Computed values

Q: What does r2SCAN meta-GGA give for Ru3IrGa4 (Im-3m) (remark: doubtful)?
A: The excess enthalpy over a mechanical mixture of Pm-3m IrGa and Pm-3m RuGa is -37.44 meV atom⁻¹.